First-principles data

Crystal  Space group  Theory  Result
MgAu₄Zn₂Ga  R3̄m, rhombohedral  r2SCAN  gallium 4p occupation number per atom 2.8; gallium 4p band centre (filled states only, Fermi level at zero) -4.40 eV
Mg₃BiSb  P3m1, trigonal  r2SCAN+rVV10  average Bader volume of Mg 7.8 Å^3; average Bader volume of Bi 55.7 Å^3; average Bader volume of Sb 54.5 Å^3
LuAuIn  P6̄2m, hexagonal  r2SCAN  EFG tensor eigenvalue V_zz for Lu -8.18 ×10²¹ V/m²; EFG asymmetry (Lu) 0.82; abs(C_Q) for Lu 690 MHz; maximum lutetium nuclear quadrupole resonance (NQR) frequency 137 MHz; EFG tensor eigenvalue V_zz for In -6.61 ×10²¹ V/m²; EFG asymmetry (In) 0.63
Mg5RhPd6  Immm  r2SCAN  CIELAB lightness 84; CIELAB red-green coordinate a* 0.00; color parameter b* 4; CIELAB chroma 4
Fe₂Cr(PO₄)₃  R3̄c, rhombohedral  r2SCAN+U  magnetization M 0.00 μB/atom
CoIrP  F-43m  r2SCAN  reflectance (λ = 450 nm) 42 %; reflectance (λ = 550 nm) 56 %; reflectance (λ = 633 nm) 56 %; reflectance (λ = 650 nm) 55 %
Fe₂Sb₃Se  Pm, monoclinic  r2SCAN  average Bader volume of Fe 12.6 Å^3; average Bader volume of Sb 24.3 Å^3; average Bader volume of Se 22.7 Å^3
PdAuBi₂  P3̄m1, trigonal  r2SCAN  CIELAB lightness 85; CIELAB red-green coordinate a* 2; color parameter b* 4; CIELAB chroma 4